First-principles data

tetragonal Al₂Pd₉Nb (P4/mmm), substitutional Au on the Pd site (site 2 of 4), sublattice concentration 1/36
functional: HISS
remark: doubtful
average DOS within approximately ±0.4 eV of the Fermi level: 0.173 states/eV per atom